1. Sc5SbTe4 [I4/m]: r2SCAN bulk modulus 67 GPa
2. Ho3TlN (210) surface [Pm-3m]: r2SCAN work function 3.4 eV
3. Ba4Zr3TiO12 [Im-3m]: r2SCAN+rVV10 calculated band gap 3.1 eV
4. 1T-HfSe2: vdW-DF3-opt2 volume 25 Å³ per atom
5. H-NdBO3: r2SCAN formation energy -3.3 eV per atom
6. Ti3PdZn2 [Pmmm]: r2SCAN volume 15 Å³ per atom
7. Ba2Rh2Sn [Immm], (001) surface: r2SCAN surface energy 0.5 J/m²
8. ZnAl2Se2S2 [C2]: r2SCAN density 3.59 g/cm³, energy above competing phases 9 meV/atom, cohesive energy 3.89 eV/atom
9. Ba2In2O5 [Ima2]: G0W0 from r2SCAN, before the exciton calculated band gap by G0W0, before the exciton 2.57 eV
10. Pb2CdTeO6 [P21/c]: r2SCAN density 8.80 g/cm³, energy above competing phases 15 meV/atom, cohesive energy 3.87 eV/atom [expt.: Pb2CdTeO6 (monoclinic): density 8.932 g/cm³ (calculated from X-ray cell)]
11. trirutile-type MgTa2O6, V_O^0, in the oxygen-rich limit: r2SCAN formation energy 6.9 eV
12. Ni7VS16 [R-3]: r2SCAN (remark: the magnetic order is undecided) net magnetic moment 0.0 μB per atom
13. CdGeO3 ilmenite [R-3], (01-12) surface, against: water: band alignment (HSE06, as a correction to r2SCAN+rVV10) margin for making hydrogen at pH 7 by HSE06 -0.25 eV, margin for making oxygen at pH 7 by HSE06 2.45 eV, limiting margin for splitting neutral water by HSE06 -0.25 eV
14. InP3O9 [Cc]: HSE06 net magnetic moment 0.0 μB per atom
15. CaHf4N6 [Cmcm]: HSE06 volume 13 Å³ per atom
16. Mg16TiAl12 [I-43m], element: Ti: r2SCAN, harmonic root-mean-square displacement of Ti along one axis at 298 K by r2SCAN 0.135 Å
17. CuPt-ordered GaAlAs2 [R3m]: G0W0 from r2SCAN (with r2SCAN's spin-orbit coupling added) calculated least direct gap by G0W0 with spin-orbit coupling 1.88 eV, calculated excess of the least direct gap over the band gap by G0W0 with spin-orbit coupling 0.00 eV
18. SrMn2F6 [P-31m]: r2SCANh net magnetic moment 1.1 μB per atom
19. CuAsSe [Pnma]: r2SCAN+rVV10 formation energy -0.2 eV per atom
20. Ho5Tl3 [P63/mcm]: r2SCAN density 10.52 g/cm³, energy above competing phases 10 meV/atom, states at Fermi level 1.03 per eV per atom
21. In3GaP4 [I-42m]: r2SCAN+rVV10 density 4.65 g/cm³, energy above competing phases 11 meV/atom, cohesive energy 3.53 eV/atom
22. NbO(AsO4) [P4/n]: r2SCAN free energy of adsorbed OH 2.56 eV, overpotential of oxygen evolution 1.33 V, free energy of the step from OH to O 2.31 eV, distance from 1.6 eV of the free energy of the step from OH to O 0.71 eV
23. Cu2AlBSe4 [I-4]: r2SCAN bulk modulus 83 GPa
24. La3AlSe6 [Cmc21], V_Se^0, in the selenium-rich limit: r2SCAN formation energy 3.8 eV